Calculated properties

r2SCAN+rVV10 run on Fe2Pd5Au (Pbam), neutral Pd-on-Au antisite, 32-atom cell, from the pure elements (remark: doubtful: it includes the strain energy of another functional's geometry) finished: E_form = -0.08 eV
PET-OMat-S (machine-learned potential) run on Sc2Ir5P2 (P4/mmm), neutral native iridium interstitial, 36-atom cell, from the pure elements finished: E_form = 4.02 eV
r2SCAN meta-GGA run on In7AlN8 (P3m1), neutral N vacancy (site 1 of 8), 48-atom cell, from the pure elements finished: E_form = 1.88 eV
r2SCAN meta-GGA run on CaIrSn (P31m), neutral tin-site vacancy, 27-atom cell, from the pure elements finished: E_form = 2.48 eV
r2SCAN meta-GGA run on Mo3N2 (C2/c), neutral Mo vacancy, 30-atom cell, Mo-rich finished: E_form = 0.29 eV
HSE06 hybrid DFT run on MgZn3SeTe3 (R3m), neutral zinc on the tellurium site (site 3 of 3), 32-atom cell, from the pure elements (remark: doubtful: it includes the strain energy of another functional's geometry) finished: E_form = 4.06 eV
PET-OMAD-S (machine-learned potential) run on Hf5Se4 (I4/m), neutral hafnium-site vacancy (12-fold site), 27-atom cell, Hf-rich finished: E_form = 1.71 eV
r2SCAN meta-GGA run on ordered CdS0.8Se0.2 (I-4), neutral sulfur-site vacancy, 30-atom cell, from the pure elements finished: E_form = 3.06 eV
r2SCAN+D3(BJ) run on SbGaTe3 (P-1), neutral tellurium-site vacancy (site 1 of 3), 30-atom cell, from the pure elements finished: E_form = 1.55 eV
HSE06+D3(BJ) run on Hf3Zr2SSe9 (P3m1), neutral Hf-on-Zr antisite (site 2 of 2), 45-atom cell, from the pure elements (remark: doubtful: it includes the strain energy of another functional's geometry) finished: E_form = 0.04 eV
r2SCAN meta-GGA run on Cu2HgBr3I (P1), neutral bromine on the iodine site, 35-atom cell, from the pure elements finished: E_form = -0.18 eV
DFT-LDA run on RbHg2InTe4 (I222), neutral rubidium-site vacancy, 32-atom cell, from the pure elements (remark: doubtful: it includes the strain energy of another functional's geometry) finished: E_form = 3.74 eV
PET-OMAD-S (machine-learned potential) run on W3B (Cmcm), neutral tungsten-site vacancy (11-fold site), 24-atom cell, B-rich finished: E_form = 3.01 eV
HSE06 hybrid DFT run on PtNi3O6 (R3), neutral oxygen-site vacancy (site 2 of 2), 40-atom cell, from the pure elements (remark: doubtful: it includes the strain energy of another functional's geometry) finished: E_form = 1.99 eV
r2SCAN meta-GGA run on Ca3Zn (Cmcm), neutral Ca vacancy (6-fold site), 24-atom cell, Ca-rich finished: E_form = 1.46 eV
HSE06 hybrid DFT run on CaAu2GaGe (P4/nmm), neutral gold on the calcium site, 30-atom cell, from the pure elements (remark: doubtful: it includes the strain energy of another functional's geometry) finished: E_form = 3.45 eV
PET-OMat-S (machine-learned potential) run on gamma-brass Ag9In4, neutral native silver interstitial, 52-atom cell, Ag-rich finished: E_form = 0.70 eV
rVV10 run on Sb4SSeTe4 (R3m), neutral sulfur on the selenium site, 40-atom cell, from the pure elements finished: E_form = -0.08 eV
r2SCAN meta-GGA run on Ca2HfPt4Ga3 (P-4m2), neutral hafnium on the platinum site (site 2 of 3), 30-atom cell, from the pure elements finished: E_form = 1.81 eV
r2SCAN+D3(BJ)-ATM run on ordered Mg0.375Cd0.625Te (Pm), neutral magnesium-site vacancy (site 3 of 3), 32-atom cell, from the pure elements (remark: doubtful: it includes the strain energy of another functional's geometry) finished: E_form = 4.21 eV
GGA-PBEsol run on Ca2ScRh7P3 (I-4m2), neutral Rh vacancy (site 2 of 4), 26-atom cell, from the pure elements finished: E_form = 1.16 eV
optB88-vdW run on SrMg2YAu4 (R-3m), neutral gold on the magnesium site, 32-atom cell, from the pure elements (remark: doubtful: it includes the strain energy of another functional's geometry) finished: E_form = 0.11 eV
HSE06 hybrid DFT run on RbScS2O8 (P-3), neutral hydrogen in an interstitial position, 36-atom cell, from the pure elements (remark: doubtful: the cells may differ in a second way, such as a distortion that only some of them made, so their differences needn't come from the stated change) finished: E_form = 2.31 eV
SevenNet-l3i5 (machine-learned potential) run on Ag4Al3 (P1), neutral silver-site vacancy (site 4 of 4), 28-atom cell, Al-rich finished: E_form = 0.45 eV